When Mo(PF)_ads → Mo_ads + PF_ads on molybdenum (110) is calculated with harmonic transition-state theory on r2SCAN+rVV10//rev-vdW-DF2 (remark: the same calculation in rev-vdW-DF2 missed its lab check on barriers), the log10 k$_{fwd}$ (s⁻¹) at 200 °C is 3.8, the log10 k$_{fwd}$ (s⁻¹) at 300 °C is 5.3, the log10 k$_{fwd}$ (s⁻¹) at 400 °C is 6.4 and the log10 k$_{b}$ (s⁻¹ per site, unit coverages) at 300 °C is 5.2.

We ran DFT-r2SCAN on a freestanding (111) thin film (t = 1.42 nm) of scandium trialuminide (No. 221) (6-atomic-layer-thick film) (remark: not checked against measurements) and found that its per-atom excess energy E$_{exc}$ vs. bulk (0 K) is 0.205 eV per atom and its effective surface energy γ$_{eff}$ at 0 K (excess energy per nominal area) is 1.36 J/m2.

We ran r2SCAN+rVV10 on tricarbonyl(trimethylenemethane)ruthenium adsorbed on a full inhibitor layer of methanethiol (bound by MeSH → CH3S* + ½ H2; 6.3 per nm²), less one molecule per cell, on clean ruthenium (0001) surface (cell footprint 1.57 nm²) and found that its d$_{min}$(H_molecule–S_inhibitor) is 2.77 Å, its Ru height of the precursor above the pristine layer's top heavy atom is 3.0 Å and its Bader charge of the adsorbate is -0.02 e.

We ran DFT-r2SCAN on N on O's site in amorphous In-Ga-Zn oxide (In:Ga:Zn = 3:2:1) (at an O site originally bonded to Ga at 1.84 Å, In at 2.08 Å, In at 2.11 Å) (remark: a learned potential made the glass; not checked against measurements, and a related check on crystals missed; one site in one model) and found that its ε(+/-) − E$_{v}$ is 1.14 eV.

We ran r2SCAN-D4//ωB97X-D3(BJ) on gaseous [GaF3]2 (name: gallium trifluoride dimer) (remark: not checked against measurements) and found that its AIE is 12.78 eV, its vertical electron affinity is 1.17 eV, its adiabatic EA with rearrangement of the anion is 2.40 eV and its vertical detachment energy (VDE) of the structurally rearranged anion is 5.20 eV.

When the reaction Si-O + H2O → Si-OH + H-O of one molecule with one Si-O bond in porous methylated silica glass (SiCOH) containing two CH3 groups per three Si (modeled by Si$_{27}$C$_{18}$O$_{45}$H$_{54}$) (3-bond average, typical sites) is calculated with r2SCAN on r2SCAN+rVV10 geometries (remark: barely checked against measurements; the glass is a bond-switching model; probably about 0.2 eV too low, to judge by coupled cluster on molecules), the saddle-point energy (isolated molecule + pristine glass taken as zero) is 1.51 eV and the activation energy relative to the molecule's lowest-energy state next to the bond is 1.76 eV.

When a short-circuited Mo(110)/Hf$_{0.5}$Zr$_{0.5}$O$_{2}$(001)/Mo(110) capacitor with a polar Pca2_1 film (8 cation planes thick, ordered alloy, bcc Mo strained to fit the film, abrupt single-domain model, polarization counted from cubic fluorite, with Ta in place of all the outermost cations and 1/2 O added for each outermost cation at its top interface, polarized toward the top interface) is calculated with RPBE on r2SCAN+rVV10 geometries (remark: the same calculation in HSE06 missed its lab check), the electron injection barrier at the electrode from which the polarization points away is 1.45 eV, the n-type Schottky barrier with polarisation pointing towards the interface is 1.07 eV, the p-type Schottky barrier with polarisation pointing away from the interface is 2.70 eV and the hole Schottky barrier height with polarization pointing toward the interface is 3.09 eV.

We ran r2SCAN+rVV10 on r2SCAN geometries on a single interstitial Zn atom in a-AlN (charge state 0, averaged over the lowest-energy site in each cell) (remark: not checked against measurements; a learned potential made the glass) and found that its formation energy in the Zn-rich limit (bulk Zn reference) is 1.32 eV and its solution energy relative to a free Zn atom is -0.36 eV.

We ran DFT-r2SCAN on a defect pair of substitutional nitrogen on the oxygen site and a gallium self-interstitial ($\mathrm{N_{O}}$–$\mathrm{Ga_{i}}$) in monoclinic gallium oxide (defect charge +2, 4-fold Ga site (Ga–O 1.84–1.87 Å) and 3-fold O site (O–Ga 1.84–1.94 Å)) and found that its Ga Bader charge (one atom, 1.3 Å from the defect center) is 1.81 e, its Ga Bader charge (one atom, 1.4 Å from the defect center) is 1.74 e, its average Bader charge of 2 O atoms 2.3 Å from the defect center is -1.29 e, its O Bader charge (one atom, 2.4 Å from the defect center) is -1.29 e, its Ga Bader charge (one atom, 2.7 Å from the defect center) is 1.96 e and its Ga Bader charge (one atom, 2.8 Å from the defect center) is 1.96 e.

We ran PBE0-D3(BJ)//ωB97X-D3(BJ) on the dissociative attachment process e + PdOBr → Br⁻ + PdO in the gas phase (remark: not checked against measurements) and found that its thermodynamic energy threshold E$_{thr}$ at 0 K is -0.62 eV.

We ran rev-vdW-DF2 on Co(cyclo[CCHCHCHCH]) adsorbed on Si-terminated CoSi2(111) precovered with 2.0 Co(Cp) per nm² (1.49 nm² of surface per periodic cell) and found that its net atoms-in-molecules (AIM) charge of the adsorbate is -0.71 e, its Δφ on adsorption is 0.00 eV and its highest harmonic wavenumber of the adsorbate is 3135 cm^-1.

We ran ωB97M-V//ωB97X-D3(BJ) on the gas-phase dissociative ionization e⁻ + WO(NMe2) → W(NMe2)⁺ + O + 2 e⁻ (remark: not checked against measurements) and found that its thermodynamic energy threshold E$_{thr}$ at 0 K is 13.69 eV.

We ran DFT-r2SCAN on gallium arsenide (No. 216) (stretched along [210], otherwise unconstrained) and found that its lateral strain ε$_{lat}$ parallel to [001] at 15% axial extension is -6.0 %, its lateral strain ε$_{lat}$ parallel to [001] at 17.5% axial extension is -7.1 %, its lateral strain ε$_{lat}$ parallel to [001] at 20% axial extension is -8.5 %, its lateral strain ε$_{lat}$ parallel to [001] at 22.5% axial extension is -9.9 %, its lateral strain ε$_{lat}$ parallel to [001] at 25% axial extension is -12.0 % and its lateral strain ε$_{lat}$ parallel to [001] at 27.5% axial extension is -13.8 %.

We ran DFT-HSE06 on V_O near the a-Al$_{2}$O$_{3}$/a-SiO$_{2}$ interface (0.6 Å deep in the a-Al$_{2}$O$_{3}$ layer measured from interface 1, bonded to 1 Al and 1 Si) (remark: one site in one model; shallow levels aren't counted; a lower structure may be missing) and found that its stable charge state at the VBM of amorphous Al$_{2}$O$_{3}$ is 2 e and its q at E$_{F}$ = E$_{CBM}$ of amorphous Al$_{2}$O$_{3}$ is 0.00 e.

We ran DFT-HSE06 on substitutional molybdenum on the hafnium site ($\mathrm{Mo_{Hf}}$) in monoclinic hafnium oxide (charge +1, spin 1/2, about C1 symmetry, nucleus: Mo with 7 O at 1.89 to 2.26 Å, part of the defect and with the most spin) (remark: not checked against measurements) and found that its eQV_zz/h for ⁹⁵Mo is 10.6 MHz and its quadrupolar asymmetry parameter η$_{Q}$ is 0.23.

We ran DFT-HSE06 on the indium vacancy ($\mathrm{V_{In}}$) in bixbyite indium oxide (No. 206) (charge +1, spin 1, on the In site with 6 O at a mean 2.19 Å, about C1 symmetry, nucleus: In with 6 O at 2.07 to 2.29 Å, 2.29 Å from the atom with the most spin) (remark: a lower, rearranged state exists; the state is in doubt) and found that its local spin population from Voronoi analysis is -0.004 electrons, its local s-channel spin population (PAW-sphere projection) is -0.003 electrons, its p-projected spin magnetization within the atom's PAW sphere is -0.004 electrons and its d-orbital spin population in the atom's PAW sphere is 0.001 electrons.